RuTi (space group Pm-3m), W on Ti's site; optB86b-vdW on r2SCAN geometries (remark: not checked against measurements); heat of solution of tungsten (references: bulk W and bulk Ti) 1.80 eV